[DD-r²SCANH] Rb2AuAgSe2 (C2/m): computed direct band gap = 3.337 eV
[HSE] La2Y2O4TeSe (Amm2), -2% biaxial strain in the (001) plane: computed direct band gap = 3.087 eV
[GGA-PBEsol] InScGaAl2N5 (Cm) (remark: without LO-TO splitting): highest phonon wavenumber at q = 0 (without LO–TO splitting) = 727 cm-1
[r²SCAN] SrCaBr4 (Cmmm) (remark: without LO-TO splitting): highest phonon wavenumber at q = 0 (without LO–TO splitting) = 189 cm-1
[GGA-PBEsol] In4GaAs3Sb2 (R3m): bulk modulus K = 50 GPa
[r²SCAN] TiSi (P4/mmm): volumetric mass density = 4.418 g/cc, mean nearest-neighbour (NN) spacing = 2.718 Å, cell parameter a = 2.733 Å, cell parameter along the c axis = 3.821 Å, average Si-site bond length (12 nearest neighbors) = 2.723 Å [measured: TiSi (FeB type, Pnma): density 4.34 g/cm³]
[PET-OMat-S (machine-learned potential)] Ta2VCrCo2 (C2/m) (remark: without LO-TO splitting): highest phonon wavenumber at q = 0 (without LO–TO splitting) = 327 cm-1
[GGA-PBEsol] K4SiGeP4 (I222), +1% uniaxial strain along [001]: lowest optical phonon frequency at Γ (imaginary shown as negative) = 76.45 cm-1, direction-averaged optical dielectric constant = 5.905, orientationally averaged refractive index in the long-wavelength limit = 2.430
[r²SCAN+rVV10] Co2RuSn (Fm-3m): volume = 13.8 Å³/atom
[HSE] ZrTaTi2Ge2 (P4mm): computed E_gap = 0.00 eV
[SevenNet-0 (machine-learned potential)] LaYOs4 (F-43m): formation energy from the elements = -0.18 eV per atom
[HSE] MgCd2S2Te (P3m1), at 3 GPa (remark: without LO-TO splitting): highest phonon wavenumber at q = 0 (without LO–TO splitting) = 320 cm-1